Calculated properties

TlSe-type InGaTe$_{2}$ (+2% biaxial strain in (110), no Poisson relaxation) was studied in PBEsol, where its strain-induced change in total energy equals 5.273 meV atom⁻¹ and its average of the two in-plane principal stresses (tension taken as positive) equals 1.400 GPa.
Within r2SCAN, zinc-blende AlN (+4.5% strain along the [001] axis, no transverse cell relaxation) is found to have a strain-induced change in total energy of 19.54 meV atom⁻¹ and a uniaxial stress σ (positive in tension) of 13.70 GPa.